## Föppl-structure LiO, bismuth-for-lithium substitution (Bi_Li) (site 2 of 2), 1 in 16
PET-OMat-S+D3(BJ) (machine-learned potential) results
substitution energy: 1.11 eV

## tetragonal Ga₂S₂Te in No. 109, selenium-for-tellurium substitution (Se_Te), 1 in 6
LDA results
remark: doubtful: it includes the strain energy of another functional's geometry
substitution energy: -0.27 eV